First-principles data

At the LDA level, a monolayer of HfOI2 isostructural with NbOI2 (after relaxation of an initially polar structure) (remark: the same calculation in r2SCAN+rVV10 missed its lab check; it has no polar well) shows a polar displacement of the metals along the metal-oxygen chain axis of 0.000 Å.